DFT results

compound & symmetry & system & theory & remark & result \\
\hline
InSb & F-43m, cubic & Zn_In at the ISF on the (111) plane, -1 charge state, referenced to the corresponding bulk site on the energetically favored side of the polar fault & r2SCAN (VASP) & not checked against measurements; uncertain by about 0.005 eV from the potential step across the fault & segregation energy in a hexagonally stacked layer 0.5 Å from the fault centre towards the cation face 0.040 eV; segregation energy E$_{seg}$ (negative if favourable) in locally hexagonal stacking, 3.3 Å from the fault centre on the anion-face side 0.022 eV; E$_{site}$ at d = 4.3 Å from the fault center (cation-face side, cubic layer) 0.017 eV; site energy at 7.1 Å from the fault center toward the anion face (cubic stacking) 0.001 eV \\
CH$_{3}$NHCH$_{2}$* → CH$_{3}$NHCH* + H* on Ru(10-11) & - & - & harmonic transition-state theory on r2SCAN+rVV10//rev-vdW-DF2 & the same calculation in rev-vdW-DF2 missed its lab check on barriers & log10(k$_{f}$/s⁻¹) at 200 °C 10.3; log10(k$_{f}$/s⁻¹) at 300 °C 10.8; log10(k$_{f}$/s⁻¹) at 400 °C 11.2; log10 of the reverse rate constant in s⁻¹ at 300 °C, per site at unit coverages 6.6 \\
4H-SiC (0001) surface with the remaining sites H-covered & - & reaction GeH4(g) → GeH3* + H* (dissociative adsorption) at two neighbouring top atoms (bare Si and bare Si), 0.98 nm² supercell & rev-vdW-DF2//r2SCAN+rVV10 & not checked against measurements; its electronic state is in doubt; other bonds change too & energy of the product relative to the separated reactants -1.95 eV \\
Hf$_{2}$Si$_{2}$O$_{5}$N$_{2}$ glass & - & reaction Si-O + HF → Si-F + H-O of one molecule with one Si-O bond, at one 1.64 Å bond picked for a low transition state and for a low product, with the attacked Si bonded to 3 O and 1 N, and the leaving O to 1 Si and 2 Hf at angles of 90° and 138° to the bond, in the product & r2SCAN+rVV10 & a learned potential made the glass; other bonds change too; the attacked bond doesn't fully break & d(Si–O) between the attacked and leaving atoms 1.74 angstrom; d(Si–F) between the attacked atom and the F from the molecule 1.91 angstrom; distance between the F of the molecule and the transferred H 2.18 angstrom; interatomic distance between the departing O and the migrating H 0.97 angstrom \\
the gas-phase dissociative electron attachment e⁻ + Si(NEtMe)(OMe)3 → Si(OMe)3⁻ + NEtMe & - & - & ωB97M-V//ωB97X-D3(BJ) & not checked against measurements & minimum energy thermochemically required for the reaction at 0 K 2.90 eV \\
tetragonal SrTiO$_{3}$ & I4/mcm, tetragonal & Mg substituting for Ti ($\mathrm{Mg_{Ti}}$), charge -1, spin 1/2, about C1 symmetry, nucleus: Sr with 12 O at 2.61 to 2.92 Å, 2.61 Å from the atom with the most spin & DD-PBE0 on HSE06 geometries & this charge is never the stable one; some of the distortion may be the host's own & electric quadrupole coupling constant of strontium-87 13.3 MHz; ∫(ρ↑ − ρ↓) dV over the atom's Voronoi cell -0.004 electrons \\
gaseous HfCl3(dmp)⁺ & - & doublet, cation of: trichloro(3-dimethylaminopropyl)hafnium & ωB97X-D3(BJ) & - & zero-point energy 4.668 eV \\
Cu_4/α-cristobalite SiO$_{2}$(101), F coverage 4.9 per nm² & - & lowest total energy among the structures sampled, no cluster-surface reaction & HSE06+D3(BJ)//r2SCAN+rVV10 & the same calculation in r2SCAN+rVV10 missed its lab check & island binding energy per atom with respect to well-separated adatoms (> 0 if bound) 1.33 eV; cluster binding energy per atom with respect to atoms in vacuum (> 0 if bound) 1.55 eV; energy cost of dividing into two surface-bound clusters with 2 and 2 atoms 1.47 eV \\
RhAl & Pm-3m, cubic & Cl bound to the Al vacancy, 8 Rh and 6 Al around the chlorine atom & r2SCAN+rVV10 on rescaled r2SCAN geometries & not checked against measurements; the small cell strains the interstitial, raising its energy & ZPE-uncorrected E$_{bind}$(Cl_i–vacancy) with attraction taken as positive 4.52 eV; Cl–vacancy binding energy (relative to interstitial Cl, positive for attraction, with r2SCAN ZPE correction) 4.56 eV \\
α-Al$_{2}$O$_{3}$ & - & N substituting for O ($\mathrm{N_{O}}$), uncharged, spin moment 1 μ$_{B}$ per defect, 1e20 defects per cm³, 300 K, single-mode relaxation time approximation & PBEsol (partly with r2SCAN force constants) + T-matrix and Boltzmann transport & the same calculation in r2SCAN missed its lab check; leaves out scattering by the defect's spin or reorientation & phonon frequency at 50% cumulative lattice thermal conductivity 4.8 THz; MFP below which phonons contribute 50% of the lattice thermal conductivity 51 nm \\
barium-doped ZrO$_{2}$, monoclinic P21/c polymorph, 3.12% cation-site substitution, 1.56% of O sites vacant as compensation & - & polar-phase (001) in-plane lattice, ε$_{∥}$ = 0%, this phase in its lowest-energy epitaxial orientation, single quasirandom Zr$_{31}$BaO$_{63}$ supercell & DFT-PBEsol & not checked against measurements & direction-averaged clamped-strain static permittivity 21.1; out-of-plane static dielectric constant (constant strain, long axis parallel to the film normal, twofold axis perpendicular to it) 17.6; one third of the trace of the optical dielectric tensor 5.31; lowest principal static κ at fixed strain 17.3; intermediate principal static dielectric constant at constant strain 22.8; ε$_{max}$^S (static, largest principal value) 23.0 \\
gaseous TiCl4(NH3)⁺ & - & doublet, cation of: amminetetrachlorotitanium & ωB97X-D3(BJ) & - & Hirshfeld charge of the titanium atom 0.46 e; minimum Hirshfeld charge on a single Cl atom -0.01 e; most positive chlorine Hirshfeld atomic charge 0.11 e; stockholder (Hirshfeld) charge on the ammine group 0.39 e; Hirshfeld spin population ρ$_{spin}$(Ti) 0.01; minimum Cl atomic spin population (Hirshfeld) 0.00 \\